Simulation summary

| formula | space group | functional | result |
|---|---|---|---|
| B3 Ba5 Br1 O9 | C2221 | r²SCAN | mean Bader basin volume (Ba) 24.6 Å³; mean Bader basin volume (B) 1.8 Å³; mean Bader basin volume (O) 16.8 Å³; mean Bader basin volume (Br) 35.4 Å³ |
| P2 Se3 Si1 Y6 | C2/m | r²SCAN | mean Bader basin volume (Y) 15.7 Å³; mean Bader basin volume (Si) 33.2 Å³; mean Bader basin volume (P) 31.1 Å³; mean Bader basin volume (Se) 32.5 Å³ |
| Cl6 Li1 Os1 Rb1 | P312 | r2SCAN+rVV10 | mean Bader basin volume (Rb) 28.5 Å³; mean Bader basin volume (Li) 3.5 Å³; mean Bader basin volume (Os) 13.8 Å³; mean Bader basin volume (Cl) 30.5 Å³ |
| Ca1 O8 Se2 U1 | P-1 | r²SCAN | mean Bader basin volume (Ca) 11.9 Å³; mean Bader basin volume (U) 14.7 Å³; mean Bader basin volume (Se) 16.0 Å³; mean Bader basin volume (O) 15.7 Å³ |
| In1 Pd1 Ti2 | P4/mmm | r²SCAN | mean Bader basin volume (Ti) 12.2 Å³; mean Bader basin volume (Pd) 21.1 Å³; mean Bader basin volume (In) 23.9 Å³ |
| Sr2Pt3AuGa4 | P-4m2 | r²SCAN | mean Bader basin volume (Sr) 18.0 Å³; mean Bader basin volume (Pt) 26.9 Å³; mean Bader basin volume (Au) 24.1 Å³; mean Bader basin volume (Ga) 15.3 Å³ |
| Al5 Pd3 Y2 | Ibam | r²SCAN | mean Bader basin volume (Y) 16.2 Å³; mean Bader basin volume (Pd) 29.6 Å³; mean Bader basin volume (Al) 12.6 Å³ |
| Cr6 P4 Sc1 | P-6m2 | r²SCAN | mean Bader basin volume (Sc) 10.8 Å³; mean Bader basin volume (Cr) 11.0 Å³; mean Bader basin volume (P) 18.9 Å³ |
| Pt1 Sn6 Sr2 | Amm2 | r²SCAN | mean Bader basin volume (Sr) 20.4 Å³; mean Bader basin volume (Pt) 27.8 Å³; mean Bader basin volume (Sn) 32.0 Å³ |
| P1 Te5 Ti4 | C2/m | r²SCAN | mean Bader basin volume (Ti) 10.9 Å³; mean Bader basin volume (P) 23.4 Å³; mean Bader basin volume (Te) 34.1 Å³ |
| Os1 Tb3 | Pnma | r²SCAN | mean Bader basin volume (Tb) 23.4 Å³; mean Bader basin volume (Os) 36.3 Å³ |
| Au1 Ga5 Ti6 | Immm | r²SCAN | mean Bader basin volume (Ti) 11.8 Å³; mean Bader basin volume (Au) 23.9 Å³; mean Bader basin volume (Ga) 18.8 Å³ |
| claudetite I (arsenic trioxide) | - | r2SCAN+rVV10 | mean Bader basin volume (As) 15.9 Å³; mean Bader basin volume (O) 14.7 Å³ |
| Ca2IrPd3Ge4 | P-4m2 | r²SCAN | mean Bader basin volume (Ca) 13.6 Å³; mean Bader basin volume (Ir) 22.9 Å³; mean Bader basin volume (Pd) 21.0 Å³; mean Bader basin volume (Ge) 17.7 Å³ |
| Na6InSn2 | R-3m | r²SCAN | mean Bader basin volume (Na) 12.4 Å³; mean Bader basin volume (In) 53.1 Å³; mean Bader basin volume (Sn) 69.9 Å³ |
| Pd2 Pt1 Zr1 | Cmcm | r²SCAN | mean Bader basin volume (Zr) 12.2 Å³; mean Bader basin volume (Pd) 16.4 Å³; mean Bader basin volume (Pt) 19.4 Å³ |